[r2SCAN meta-GGA] Al2PtPd3Y2 (P3m1): N(EF) with SOC = 0.52 per eV per atom
[r2SCAN+rVV10] Ce3LiRb4Te8 (R-3m): N(EF) with SOC = 0.70 per eV per atom
[r2SCAN meta-GGA] Sn3RhLa (P2/m): N(EF) with SOC = 0.48 per eV per atom
[r2SCAN meta-GGA] InAuPd2 (P4/mmm): N(EF) with SOC = 0.19 per eV per atom
[r2SCAN meta-GGA] AuFe2V2 (P4/mbm): N(EF) with SOC = 0.68 per eV per atom
[r2SCAN meta-GGA] Sn5Fe13Th4 (P4/mbm): N(EF) with SOC = 0.67 per eV per atom
[r2SCAN meta-GGA] GaCr8Ta3 (P3m1): N(EF) with SOC = 0.52 per eV per atom
[r2SCAN meta-GGA] IrFeSrAs2 (I-4m2): N(EF) with SOC = 0.62 per eV per atom
[r2SCAN meta-GGA] Sn3ZnLa5 (P6_3/mcm): N(EF) with SOC = 0.75 per eV per atom
[r2SCAN meta-GGA] LaCoSb (Cmcm): N(EF) with SOC = 0.71 per eV per atom
[r2SCAN meta-GGA] Al4AuPtY2 (Amm2): N(EF) with SOC = 0.23 per eV per atom
[r2SCAN meta-GGA] InZn2Au2Sr (P-3m1): N(EF) with SOC = 0.35 per eV per atom